[rev-vdW-DF2] SbTe2 in P-3m1, (01-12) surface: work function = 4.77 eV
[r²SCAN] CGaHfNb in #164: magnetic moment per atom = 0.00 μ_B/atom